gaseous Cd(C8H20N2)(hfac)2 (C8H20N2 has SMILES CCN(C)CCN(C)CC), from the crystal with space group P21/c, 4 formula units per primitive cell, an ordered model of a disordered crystal by rev-vdW-DF2 → dipole moment μ 7.64 D, average cadmium–oxygen bond length 2.302 Å, average cadmium–nitrogen bond length 2.412 Å
gaseous HfMeF2, name: difluoro(methyl)hafnium by ωB97M-V without VV10//ωB97X-D3(BJ) → μ 1.22 D
gaseous TiF, name: titanium monofluoride by ωB97M-V without VV10//ωB97X-D3(BJ) → μ 2.94 D
gaseous SnH3(OEt) by PBE0-D3(BJ) → electric dipole moment 1.30 D, E_HOMO -7.46 eV, calculated E_LUMO − E_HOMO 6.96 eV, ZPE correction to the electronic energy 235.8 kJ mol⁻¹, S°_298 349 J/(mol K), harmonic wavenumber of the strongest infrared band 1932 cm⁻¹
gaseous MoPhF5 by PBE0-D3(BJ) → electric dipole moment 4.16 D, E_HOMO -8.12 eV, calculated E_LUMO − E_HOMO 3.44 eV, ZPE correction to the electronic energy 270.7 kJ mol⁻¹, S°_298 460 J/(mol K), harmonic wavenumber of the strongest infrared band 722 cm⁻¹
gaseous IrH2(hfac)(CO)2, hfac: hexafluoroacetylacetonate by ωB97X-D3(BJ) → dipole moment μ 1.79 D
gaseous IrH(C2H4)CpCl by ωB97X-D3(BJ) → dipole moment μ 5.58 D
gaseous Nb(vinyl)F4 by PBE0-D3(BJ) → electric dipole moment 2.03 D, E_HOMO -8.91 eV, calculated E_LUMO − E_HOMO 5.97 eV, ZPE correction to the electronic energy 133.7 kJ mol⁻¹, S°_298 392 J/(mol K), harmonic wavenumber of the strongest infrared band 687 cm⁻¹
an isolated pair of neutral Ne and Ti atoms, lowest electronic state found, positive if the Ti end is positive by scalar-relativistic r2SCAN → dipole moment at a separation of 1.5 Å -1.88 D, dipole moment at a separation of 1.6 Å -1.82 D, dipole moment at a separation of 1.8 Å -2.40 D, dipole moment at a separation of 2 Å -1.87 D, dipole moment at a separation of 2.2 Å -1.46 D, dipole moment at a separation of 2.4 Å -1.13 D
gaseous CuCl(N2) by PBE0-D3(BJ) → electric dipole moment 4.95 D, E_HOMO -7.77 eV, calculated E_LUMO − E_HOMO 5.34 eV, ZPE correction to the electronic energy 24.2 kJ mol⁻¹, S°_298 293 J/(mol K), harmonic wavenumber of the strongest infrared band 2423 cm⁻¹
gaseous Ir(acac)(chd), name: (acetylacetonato)(1,3-cyclohexadiene)iridium by ωB97M-V without VV10//ωB97X-D3(BJ) → μ 1.58 D
gaseous Cu2(C6H10)2(C2O4) (C6H10 has SMILES CCC#CCC, C2O4 has SMILES O=C([O-])C(=O)[O-]), from the crystal with space group P21/c, 2 formula units per primitive cell by rev-vdW-DF2 → dipole moment μ 0.18 D, smallest harmonic vibrational wavenumber ν̃_min 18 cm⁻¹, average copper–oxygen bond length 1.981 Å, average copper–carbon bond length 1.932 Å
gaseous Ga(CH5N)H3 (CH5N has SMILES CN), from the crystal with space group C2/c, 4 formula units per primitive cell by rev-vdW-DF2 → dipole moment μ 4.97 D, smallest harmonic vibrational wavenumber ν̃_min 86 cm⁻¹, average gallium–nitrogen bond length 2.146 Å
gaseous MoCl5(PMe3) by PBE0-D3(BJ) → electric dipole moment 5.70 D, E_HOMO -7.08 eV, calculated E_LUMO − E_HOMO 2.59 eV, ZPE correction to the electronic energy 320.0 kJ mol⁻¹, S°_298 553 J/(mol K), harmonic wavenumber of the strongest infrared band 371 cm⁻¹
gaseous Rh(hfac)3, from the crystal with space group P21/c, 4 formula units per primitive cell, hypothetical packing copied from the Cr analogue by rev-vdW-DF2 → dipole moment μ 0.01 D, average rhodium–oxygen bond length 1.997 Å
pair of neutral Kr and Xe atoms in vacuum, μ < 0 if Xe is δ−, lowest-energy electronic solution found by scalar-relativistic r2SCAN → dipole moment at a separation of 1.3 Å 0.33 D, dipole moment at a separation of 1.4 Å 1.03 D, dipole moment at a separation of 1.5 Å 0.83 D, dipole moment at a separation of 1.6 Å 0.48 D, dipole moment at a separation of 1.8 Å -1.05 D, dipole moment at a separation of 2 Å -1.44 D
pair of neutral F and Te atoms in vacuum, μ < 0 if Te is δ−, lowest-energy electronic solution found by scalar-relativistic r2SCAN → dipole moment at a separation of 1.1 Å -2.65 D, dipole moment at a separation of 1.2 Å -2.16 D, dipole moment at a separation of 1.3 Å -1.62 D, dipole moment at a separation of 1.4 Å -1.05 D, dipole moment at a separation of 1.5 Å -0.46 D, dipole moment at a separation of 1.6 Å 0.13 D
gaseous TaCl4(iPr-amd), iPr-amd: N,N'-diisopropylacetamidinato by PBE0-D3(BJ) → electric dipole moment 6.63 D, E_HOMO -7.04 eV, calculated E_LUMO − E_HOMO 4.19 eV, ZPE correction to the electronic energy 657.8 kJ mol⁻¹, S°_298 626 J/(mol K), harmonic wavenumber of the strongest infrared band 1541 cm⁻¹
gaseous ScCl3(CO), name: carbonyltrichloroscandium by ωB97M-V without VV10//ωB97X-D3(BJ) → μ 2.41 D
gaseous Hf(OMe)4(C2H4) by PBE0-D3(BJ) → electric dipole moment 0.53 D, E_HOMO -7.42 eV, calculated E_LUMO − E_HOMO 7.19 eV, ZPE correction to the electronic energy 569.7 kJ mol⁻¹, S°_298 646 J/(mol K), harmonic wavenumber of the strongest infrared band 1231 cm⁻¹
gaseous Al(C11H24N3)3 (C11H24N3 has SMILES CCN(CC)C(=NC(C)C)[N-]C(C)C), from the crystal with space group C2/c, 2 formula units per primitive cell, hypothetical packing copied from the In analogue by rev-vdW-DF2 → dipole moment μ 0.03 D, average aluminum–nitrogen bond length 2.040 Å
pair of neutral Zr and Sn atoms in vacuum, μ < 0 if Sn is δ−, lowest-energy electronic solution found by scalar-relativistic r2SCAN → dipole moment at a separation of 1.3 Å -5.76 D, dipole moment at a separation of 1.4 Å -5.28 D, dipole moment at a separation of 1.5 Å -2.61 D, dipole moment at a separation of 1.6 Å -2.51 D, dipole moment at a separation of 1.8 Å -1.94 D, dipole moment at a separation of 2 Å -2.79 D
gaseous ReF4, name: rhenium tetrafluoride by ωB97M-V without VV10//ωB97X-D3(BJ) → μ 0.01 D
gaseous Hf(C14H18Si2)(NEt2)2 (C14H18Si2 has SMILES C[Si]1(C)c2ccc[c-]2[Si](C)(C)c2ccc[c-]21), from the crystal with space group P21/c, 4 formula units per primitive cell, hypothetical packing copied from the Zr analogue by rev-vdW-DF2 → dipole moment μ 0.32 D, average hafnium–nitrogen bond length 2.096 Å, average hafnium–carbon bond length 2.563 Å